Calculated properties

SiC (F-43m, #216), carbon vacancy at the full screw dislocation, Burgers vector 1/2⟨110⟩, line along ⟨110⟩, core structure: glide set, reconstructed with a double period, one defect per 12.3 Å of line / DFT-r2SCAN (remark: this method missed its lab check in Si; may include the metastable core's own relaxation) / dislocation binding energy of the defect with charge +2, positive if attractive: 2.34 eV / dislocation binding energy of the defect with charge +1, positive if attractive: 2.96 eV / dislocation binding energy of the defect with charge 0, positive if attractive: 3.44 eV